Simulation summary

compound & symmetry & case & theory & remark & result \\
\hline
alpha-Al2O3 & R-3c & interstitial O, charge -1, spin 1/2, about C2 symmetry, nucleus: Al with 6 O at 1.82 to 2.02 Å, 3.95 Å from the atom with the most spin, mean of 2 alike & PBEsol on HSE06 geometries & this charge is never the stable one & ²⁷Al CQ -8.48 MHz; net spin within the atom's Voronoi cell 0.004 electrons \\
amorphous SiO2 with 4.1 OH per nm² & - & reaction O-[C6H15Si]* + Hf(NMe2)4 → O-Hf(NMe2)3* + [C6H15Si]NMe2 (Hf(NMe2)4 = tetrakis(dimethylamido)hafnium) at a full inhibitor layer of butyl(dimethylamino)dimethylsilane (bound by SiMe2(nBu)(NMe2) + H* → SiC6H15* + C2H7N; 2.1 per nm²), 1.45 nm² cell & rev-vdW-DF2//r²SCAN+rVV10 & not checked against measurements; from a constrained structure, not a true saddle; one patch of a glass that a learned potential made; the slab has a lower form; the true top may be higher & transition-state energy relative to the separated reactants 1.17 eV; activation energy Ea referenced to the adsorbed state 1.97 eV \\
Ir(Al) Σ11 (113)/[1-10] symmetric tilt grain boundary, fcc Ir host with Al at the boundary & - & substituting on the most open Ir site, one solute atom per 0.86 nm² & r2SCAN & this method missed its lab check & segregation energy relative to a substitutional site in bulk Ir (negative = favorable segregation) 0.01 eV \\
the gas-phase dissociation SnCl(NMe2)2⁺ → Sn(NMe2)2⁺ + Cl & - & - & ωB97M-V//ωB97X-D3(BJ) & not checked against measurements; a ground state's spin is unsure & D(0 K) 2.42 eV \\
splitting of surface-bound NiI into adsorbed nickel and iodine atoms on Ni(111) & - & - & RPBE//rev-vdW-DF2 & this method puts whole depositions too far uphill & reaction energy with each species adsorbed separately 0.05 eV \\
HZO & No. 4 & B_Hf, an ordered alloy & HSE06 & - & d_min(B–O), q = -1 1.36 Å; B dopant offset from the lattice site at q = -1 1.25 Å \\
the gas-phase reaction Sn(NH2)2 → Sn(NH2) + NH2 & - & - & PBE0-D3(BJ) & not checked against measurements & bond dissociation enthalpy at 298 K 307.7 kJ mol⁻¹; reaction entropy at a temperature of 298 K and a pressure of 1 bar 145 J/(mol K) \\
interstitial N at the metastable form of the Σ5 (310)[001] symmetric tilt grain boundary in θ-CuAl2 & - & one solute atom per 0.91 nm² & PBEsol & not checked against measurements; a lower structure may exist & energy of the solute at its most stable segregation site minus that at an interstitial site in bulk CuAl2 -0.41 eV \\
[CaCl(OH)(H2O)4] (solvent: water) & - & octahedral, singlet & B3LYP-D4/C-PCM with 12 explicit outer waters & a species may have a lower form & average bond distance r(Ca–Cl) 2.766 Å; average Ca–OH bond length 2.293 Å; average Ca–OH₂ bond length 2.418 Å; number of hydrogen bonds donated to outer-sphere water molecules 8; number of HOH···solute hydrogen bonds from the outer waters 6 \\
non-crystalline In-Zn oxide of metal composition In:Zn = 1:3 & - & O atom (bonded to 1 In and 3 Zn; 3.90 Å from the defect) at interstitial H (charge -1; as a hydroxyl; nearest metals In at 2.3 Å, Zn at 2.4 Å, Zn at 2.6 Å, In at 2.7 Å and Zn at 2.7 Å) & HSE06 on r²SCAN geometries & such values missed their lab check; a learned potential made the glass; it may ionize in a larger cell; metals trap two of the electrons, and in HSE06 such forms are almost never as stable as charge +1 & oxygen-17 quadrupolar coupling C_Q -1.14 MHz \\
substitutional F on the O site in amorphous Ga-Zn-O (Ga:Zn = 1:1) & - & at an O site originally bonded to Ga at 1.89 Å, Zn at 1.94 Å, Zn at 1.97 Å, Zn at 2.05 Å & HSE06 (relaxed in HSE06) & a learned potential made the glass; not checked against measurements; one site in one model; includes a lasting rearrangement of the glass & E_CBM - E(+1/-1) 0.13 eV \\
gaseous Ge(NH2)3⁻ & - & singlet, anion of: triamidogermanium & ωB97X-D3(BJ) & - & Hirshfeld partial charge on germanium -0.06 e; Hirshfeld charge per amido ligand -0.32 e \\
reaction MoO2Br2(g) + 1/2 chd(g) → Mo(s) + 1/3 C6H6(g) + CO2(g) + 2 HBr(g) & - & chd: 1,3-cyclohexadiene & optB88-vdW//rev-vdW-DF2 & this method missed its lab check, putting depositions too far uphill & ΔE_elec of reaction 1.69 eV; ΔrG at 200 °C, pi = 1 bar for every gas 0.41 eV; ΔrG at 300 °C, pi = 1 bar for every gas 0.19 eV; ΔrG at 400 °C, pi = 1 bar for every gas -0.04 eV \\
cubic gallium arsenide & - & Ni_i, neutral, 1e20 defects/cm³ & PBEsol (partly with r²SCAN force constants) + T-matrix and Boltzmann transport & the same calculation in r2SCAN missed its lab check; rough, as an atom is too loosely held to be harmonic & relative reduction in κph (300 K) 38 %; Δ(1/κ) at 300 K 17 m K/kW \\
gaseous InO⁺ & - & triplet, in loosely held pieces, cation of: indium monoxide & ωB97X-D3(BJ) & - & In–O separation 2.921 Å \\
amorphous multicomponent oxide with In, Ga and Zn cations in a mole ratio of 2:1:1 & - & In atom (bonded to 5 O; 3.36 Å from the defect) at interstitial H (charge +1; as a hydroxyl; nearest metals Zn at 2.3 Å, In at 2.6 Å, In at 2.7 Å, In at 2.9 Å and In at 2.9 Å) & LAK on r²SCAN geometries & such values missed their lab check, which had only other elements; a learned potential made the glass; the sign means little, as η is near 1 & C_Q(¹¹⁵In) -150 MHz \\
iPr-dad adsorbed on Co/Si-terminated CoSi(100) precovered with 15.4 Si per nm² & - & 1.56 nm² cell, iPr-dad: 1,4-diisopropyl-1,4-diazabutadiene & r²SCAN+rVV10//rev-vdW-DF2 & the same calculation in rev-vdW-DF2 missed its lab check on clean surfaces; the surface itself rearranges; an adsorbed state may be short-lived; the energy of spin polarization is rev-vdW-DF2's; the layer is metastable; the slab's lower magnetic state isn't used & adsorption energy penalty vs. the clean surface (positive = weaker binding) 0.23 eV \\
clean Cu(111) & - & bis(cyclopentadienyl)ruthenium adsorbed on a full inhibitor layer of acetic acid (bound by AcOH → C2H3O2* + ½ H2; 6.7 per nm²), 1.48 nm² cell & r²SCAN+rVV10 & - & interatomic distance of the closest molecule–inhibitor hydrogen–hydrogen pair 2.26 Å; z(Ru, precursor) − z(top heavy atom, undisturbed layer) 3.6 Å; Bader net charge of the adsorbate 0.00 e \\
wurtzite AlN with Ca on 4.17% of the cation sites and Ti on 4.17% of the cation sites & - & stress-free, one quasi-random Al44Ca2Ti2N48 cell & PBEsol & the same calculation in r2SCAN+rVV10 missed its lab check & kt2 (electromechanical coupling) 9.0 % \\
SrPdGa3 & No. 63 & r2SCAN structure, axes c < a < b & r²SCAN + spin-orbit coupling & - & Fermi velocity averaged over the Fermi surface 7.15 ×10⁵ m/s \\
Cs5Cd2Tl11 & No. 38 & r2SCAN structure, axes a < c < b & HSE06 & - & ballistic-limit conductance per cross-sectional area, current crossing the (001) plane 0.0275 ×10¹⁵ S/m²; ballistic-limit conductance per cross-sectional area, current crossing the (100) plane 0.222 ×10¹⁵ S/m²; ballistic-limit conductance per cross-sectional area, current crossing the (010) plane 0.0398 ×10¹⁵ S/m²; ballistic-limit conductance per cross-sectional area, current crossing the (110) plane 0.212 ×10¹⁵ S/m²; ballistic-limit conductance per cross-sectional area, current crossing the (101) plane 0.205 ×10¹⁵ S/m²; ballistic-limit conductance per cross-sectional area, current crossing the (011) plane 0.0331 ×10¹⁵ S/m² \\
Co substituting for Ir at the Σ3 (112)[1-10] symmetric tilt grain boundary in CsCl-type IrAl & - & substituting on the most compressed Ir site, one solute atom per 0.88 nm² & r2SCAN & not checked against measurements & E_seg relative to a substitutional site in bulk IrAl (negative if bound) 0.17 eV \\
reaction RhCp(CO)2(g) + 17/6 H2(g) → Rh(s) + 2/3 CpH(g) + 2 CO(g) + 5/3 CH4(g) & - & - & ωB97M-V with measured sublimation enthalpies & this method missed its lab check & reaction enthalpy ΔH at T = 298 K -1.58 eV \\
In2O3 (amorphous) & - & In atom (bonded to 5 O at 2.08 to 2.23 Å) (the lower in coupling of 2 such), defect-free, quenched sample 2 & LAK on r²SCAN geometries & such values missed their lab check, which had only other elements; a learned potential made the glass & C_Q(¹¹⁵In) -204 MHz \\